DFT results

orthorhombic Sr2GeTe4 (Ama2) / r2SCAN+rVV10 shifted to the HSE06 gap / calculated optical absorption onset relative to E_g: 0.84 eV / lowest photon energy with direct absorption coefficient α_dir ≥ 10 μm⁻¹: 2.33 eV / direct absorption coefficient at 589 nm: 1.6 per μm / photovoltaic efficiency limit of a 0.5 μm film from direct optical transitions: 13.5 %
YAu7Zn5 (Imm2) / DFT-r2SCAN / N(E_F) with SOC: 0.32 per eV per atom
tetragonal HgMgSe2 (I-42d) / DFT-HSE06 / calculated electronic band gap: 1.7 eV
rhombohedral Ta6LuCl18 (R-3) / r2SCAN+rVV10 shifted to the HSE06 gap / RI at 589 nm (polarization ⊥ c): 1.71 / n (E ∥ c, λ = 589 nm): 1.77
monoclinic Pt4IrRh3 (C2/m) / DFT-r2SCAN / real part of the dielectric constant at a wavelength of 633 nm: -34 / imaginary part of the dielectric constant at a wavelength of 633 nm: 26
orthorhombic IrSrB (Cmce) / DFT-r2SCAN / ε_2 at 0.5 eV excluding the intraband (Drude) term: 63 / ε_2 at 0.75 eV excluding the intraband (Drude) term: 16 / ε_2 at 1 eV excluding the intraband (Drude) term: 21 / ε_2 at 1.25 eV excluding the intraband (Drude) term: 21 / ε_2 at 1.5 eV excluding the intraband (Drude) term: 16 / ε_2 at 2 eV excluding the intraband (Drude) term: 12
C15H14N3O2Pd (P-1) / r2SCAN+rVV10 / N 2p orbital occupancy per atom: 3.1 / N 2p-band center vs. VBM (occupied states): -5.65 eV / H 1s orbital occupancy per atom: 0.7 / H 1s-band center vs. VBM (occupied states): -6.19 eV / Pd 4d orbital occupancy per atom: 8.9 / Pd 4d-band center vs. VBM (occupied states): -1.80 eV
Cu4As (I4/m) / DFT-r2SCAN / C16: -8.4 GPa
monoclinic Ca5(HAsO4)2(AsO4)2·4H2O (C2/c) / DFT-r2SCAN / hole effective mass perpendicular to the bc plane: 13 m_e / b-axis hole mass m_h,b: 20 m_e / m*_h,∥c: 39 m_e
orthorhombic Ga2PdDy (Cmcm) / DFT-r2SCAN / Dy 5d orbital occupancy per atom: 2.1 / occupied Dy 5d band center relative to the Fermi level: -2.56 eV / Pd 4d orbital occupancy per atom: 9.2 / occupied Pd 4d band center relative to the Fermi level: -3.52 eV / Ga 4s orbital occupancy per atom: 1.1 / occupied Ga 4s band center relative to the Fermi level: -6.70 eV
rhombohedral Ga4Pd2RhSr (R-3m) / DFT-r2SCAN / wavelength of the reflectance dip: 410 nm / R at the reflectance dip: 34 %
tetragonal RhNiK2F6 (I4/mmm) / r2SCAN+U / m_h* (ab plane): 8.9 m_e / m*_h,∥c: 0.94 m_e